Compound & Space group & Case & Method & Remark & Elastic Debye temperature [K] \\
\hline
PdPtSi2 & P21/m & 1:1 superlattice & PET-MAD-S 1.6 (machine-learned potential) & - & 356.9 \\
ScGaIn2O6 & P-6m2 & 1:1 superlattice & SevenNet-l3i5+D3(BJ) (machine-learned potential) & - & 468.0 \\
WSiGe & Cmmm & 1:1 superlattice & LDA & - & 542.9 \\
Fe2NiPtB4 & Pm & 1:1 superlattice & PET-OMat-S (machine-learned potential) & - & 519.5 \\
NaAgCl2 & P4/mmm & 1:1 superlattice & PBEsol & - & 218.5 \\
Ag2TaNbO6 & R-3 & 1:1 superlattice & MACE-MPA-0 (machine-learned potential) & - & 430.4 \\
CuAu-ordered Ga2SbAs & P-4m2 & 1 + 1 superlattice & revPBE & doubtful & 266.8 \\
Fe2PdPtNi4 & Pmm2 & 1:1 superlattice & EAM (force field) & - & 320.4 \\
Cd2ZnSe2Te & Imm2 & - & SevenNet-0 (machine-learned potential) & - & 169.8 \\
BaSrZrSnO6 & Pmmm & 1 + 1 superlattice & rigid-ion Morse (force field) & - & 534.9 \\
LaSiGe & I-4m2 & 1:1 superlattice & PET-MAD-S 1.6 (machine-learned potential) & - & 229.5 \\
Cd3ZnS2Te2 & Pm & - & PET-MAD-S 1.6 (machine-learned potential) & - & 198.4 \\
MoGeSi & Cmmm & - & PET-OMat-S (machine-learned potential) & - & 583.6 \\